{"compound": "orthorhombic In3AlO6", "space_group": "Pna21, no. 33", "method": "DFT-r2SCAN", "density [g/cm³]": 6.23, "energy above competing phases [meV/atom]": 68, "cohesive energy [eV/atom]": 4.92}